{"formula": "stannite Cu2HgSnSe4", "sg": "I-42m, no. 121", "case": "Mn at infinite dilution", "xc": "r2SCAN meta-GGA", "remark": "it replaces Hg; with a chemical potential of -0.16 eV for the replaced atom", "impurity solution energy relative to its pure element [eV]": -1.40}
{"formula": "MgBeSn2As4", "sg": "I-4", "case": "V on Sn's site, site 2d at 0 0.5 0.75", "xc": "r2SCAN+rVV10 with HSE06 band edges", "FWHM at 300 K of the luminescence from electron capture by a centre of charge 0 [eV]": 0.22}
{"formula": "Cd2GeSiAs4", "sg": "I-4", "case": "Sb on Ge's site, in the growth that favours it most", "xc": "r2SCAN+rVV10 with HSE06 band edges", "midgap formation energy [eV]": 0.72}
{"formula": "MgAl2SiN4", "sg": "I-42m, no. 121", "case": "silicon-on-aluminum antisite (Si_Al), under the most favorable growth conditions for the defect", "xc": "r2SCAN with HSE06 band edges", "defect formation energy of the +1 charge state for EF at the valence band edge [eV]": -2.98, "defect formation energy of the 0 charge state for EF at the valence band edge [eV]": 1.43}
{"formula": "SrPtAuSn2(100)", "sg": "P4/nmm, no. 129", "case": "SrPtAuSn2 termination above SrPtAuSn2", "xc": "r2SCAN meta-GGA", "E_vac − EF [eV]": 4.0}
{"formula": "Sr2Ag2NiO2Se2", "sg": "I4/mmm, no. 139", "xc": "r2SCAN meta-GGA", "formation energy [eV/atom]": -1.5}
{"formula": "Sr2VN3", "sg": "C2/c", "case": "N vacancy, site 8f at 0.22 0.34 0.37", "xc": "r2SCAN with HSE06 band edges", "remark": "further charges may be stable", "zero-phonon energy for electron capture at a centre of charge +3 [eV]": 1.56, "reorganization energy for electron capture by the q = +3 defect [eV]": 0.44, "⟨ħω⟩ (e⁻ capture, initial q = +3) [meV]": 74, "lower bound to the Huang-Rhys S factor for electron capture at a centre in charge state +3": 6.0, "configuration-coordinate crossing-point barrier for electron capture by the +3 charge state [eV]": 0.71, "emission peak energy for radiative electron capture in charge state +3 [eV]": 1.12}
{"formula": "BaSr2GaO4F(100)", "sg": "I4/mcm, no. 140", "case": "Sr termination above 2 O, from the bulk band edges", "xc": "HSE06 hybrid DFT", "ionization potential (IP) [eV]": 2.5}